Simulation summary

With MACE-MPA-0 (machine-learned potential), we obtain for Ba6Sr8Ni [R-3, No. 148] (remark: without LO-TO splitting) a highest zone-center phonon of 140 cm-1.
With DFT (r2SCAN), we obtain for MnIr3Al2 [P-3m1, No. 164] (remark: without LO-TO splitting) a highest zone-center phonon of 331 cm-1.
Calculations on Ni2AuCu [P4mm] with DFT (PBEsol) (remark: without LO-TO splitting) yield a highest zone-center phonon of 262 cm-1.
Calculations on BaAuSbTe3 [P2_1/m, No. 11] with DFT (PBEsol) (remark: without LO-TO splitting) yield a highest zone-center phonon of 148 cm-1.